Calculated properties

| formula | symmetry | system | functional | remark | result |
|---|---|---|---|---|---|
| ilmenite-type TiNiO3 | - | Te incorporated on the Ti sublattice (Te_Ti), 1/8 substitution | r²SCAN | not the ground state | calculated widest gap in the density of states around E_F 1.319 eV; calculated energy gap between occupied and unoccupied states 1.319 eV |
| VS2H | R3m | - | HSE12 | - | calculated band gap E_g 1.72 eV |
| NiAs-type TiS | - | C incorporated on the S sublattice (C_S), 1/18 substitution | HSE06 | - | density of states N(E) averaged over approximately E_F ± 0.4 eV 0.342 states/eV per atom |
| RuV7 | I4/mmm | (100)-oriented surface, 6.3 Å thin film | GGA-PBEsol | - | WF 4.86 eV |
| CuBiS2 | Fdd2 | (100) surface, 7.6 Å film | r²SCAN | - | surface energy σ 0.18 J/m^2 |
| beta-PbO2 | P42/mnm | (001)-oriented surface, 8.5 Å thin film | r²SCAN | - | average nearest-neighbor distance ⟨d_NN⟩ 2.102 Å; height difference between the highest and lowest nuclei in the film 7.078 Å; minimum nearest-neighbour distance 2.043 Å |
| Sc4Ge2O | I4/mmm | Sn substituting for Ge, 1 in 10 | GGA-PBEsol | - | substitution energy E_sub 0.35 eV |
| Hf4ZrS4Se6 | - | sheet | HISS | - | E_vac − E_CBM 4.92 eV |
| AlTa3C2 MAX phase | - | Mg incorporated on the Al sublattice (Mg_Al), 1/8 substitution | r2SCAN+SOC | - | density of states N(E) averaged over approximately E_F ± 0.4 eV 0.240 states/eV per atom |
| GeSi5 | R3 | neutral Ge vacancy (site 2 of 2), 48-atom cell, Si-rich | SevenNet-l3i5 (machine-learned potential) | - | formation energy E_f 2.42 eV |
| In8N4P2SbAs | Cm | - | SOGGA11 | - | density of states N(E) averaged over approximately E_F ± 0.4 eV 0.140 states/eV per atom |
| B19 AuTi | - | (100)-oriented surface, 9.2 Å thin film | PBEsol+DMFT | - | largest persistent d-electron local moment in the paramagnet 0.809 μ_B; largest instantaneous d-shell magnetic moment 1.820 μ_B; quasiparticle mass renormalization 1.650 |
| Hf5In3 | P4/mmm | - | GGA-PBEsol | - | atomic volume 21.2 Å³ per atom |
| In6GaN7 | Imm2 | neutral Ga interstitial, 28-atom cell, from the pure elements | r2SCAN+D3(BJ)-ATM | - | formation energy E_f 4.39 eV |
| Ga3HgAgBa | P63/mmc | - | optB88-vdW | - | calculated band gap E_g 0.00 eV |
| In2GaAlTe4 | I-42m | neutral Te-on-Ga antisite, 32-atom cell | GGA-PBEsol | - | average nearest-neighbor outward relaxation at the defect site 0.287 Å; greatest distance moved by any host atom 0.325 Å |
| AlGaMgS3Se | P1 | - | r²SCAN | - | electron effective mass 0.31 m_e |
| SbSeCl | P3m1 | freestanding sheet, 2 layers thick | r²SCAN | doubtful | VBM depth below vacuum 5.18 eV |
| NbVC | Pnma | (100) surface, 15.7 Å film | GGA-PBEsol | - | WF 3.42 eV |
| In7SnAs5Sb | P1 | close pair | LDA | doubtful: it includes the strain energy of another functional's geometry | pair binding energy (negative = bound) -0.066 eV |
| PtSSe | - | freestanding sheet | r²SCAN | doubtful | E_vac − E_CBM 4.86 eV |
| MnCrNb2 | Fm-3m | (110)-oriented surface, 8.6 Å thin film | r²SCAN | - | net spin moment 0.59 Bohr magnetons per atom |
| Fe2Al3 | I4/mmm | neutral Fe vacancy, 25-atom cell | LDA | - | density of states N(E) averaged over approximately E_F ± 0.4 eV 0.912 states/eV per atom; total spin magnetic moment of the cell 0.000 μ_B; largest single-site spin moment (m_max) 0.000 μ_B |
| Ti3TaSr4O12 | Im-3m | neutral Sr vacancy (V_Sr), 40-atom supercell, referenced to the pure elements | BLYP | doubtful: it includes the strain energy of another functional's geometry | formation energy E_f 3.11 eV |
| BaCaTi2O6 | Pmm2 | - | HSE06 | - | atomic volume 12.2 Å³ per atom |
| Ti3AlN2 | P63/mmc | neutral Ti vacancy (6-fold site), 48-atom cell, from the pure elements | PET-OMat-S (machine-learned potential) | - | formation energy E_f 3.75 eV |
| FeLaSi2 | Cmcm | (100)-oriented surface, 8.2 Å thin film | HSE06 | doubtful: it includes the strain energy of another functional's geometry | surface energy σ 0.63 J/m^2 |
| Pt2Nb | Immm | - | r2SCAN+SOC | doubtful: it includes the strain energy of another functional's geometry | E_form -0.74 eV atom⁻¹ |
| PbCaBa | P4/nmm | (101)-oriented surface, 8.9 Å thin film | TASK | - | VBM depth below vacuum 3.41 eV |
| Cd2MgSe2Te | P3m1 | - | PET-OMAD-S (machine-learned potential) | - | E_form -0.70 eV atom⁻¹ |
| BiCu3S4 | I-42m | - | r2SCAN+SOC | - | density of states N(E) averaged over approximately E_F ± 0.4 eV 0.580 states/eV per atom |
| Zn2ZrMg | P4/mmm | (110)-oriented surface, 8.7 Å thin film | MACE-MPA-0 (machine-learned potential) | - | surface energy σ 1.12 J/m^2 |